Simulation summary

We ran hybrid DFT (HSE06) on trigonal BaMgCu2Al2 (#164) and found that its electronic density of states near the Fermi level (within about 0.2 eV) is 0.379 states/eV per atom, its modulus of rigidity (Hill average) is 30.54 GPa, its Young's modulus (Voigt–Reuss–Hill average) is 76.24 GPa, its elastic stiffness c11 is 106.5 GPa, its elastic stiffness c12 is 28.85 GPa and its elastic stiffness c13 is 23.92 GPa. We ran SevenNet-0 (machine-learned potential) on tetragonal YZn2Al2 (#139) and found that its B_0 is 81 GPa. When orthorhombic NiSbTe (#31) is calculated with DFT (r2SCAN), the a is 3.939 Å, the length of lattice vector b is 5.306 Å, the lattice constant c is 6.323 Å, the crystallographic density D_x is 7.741 g/cm^3 and the mean nearest-neighbour (NN) spacing is 2.580 Å. When monoclinic BaAg2SiS2Te2 (#5) is calculated with SevenNet-l3i5 (machine-learned potential), the heat of formation is -0.71 eV per atom.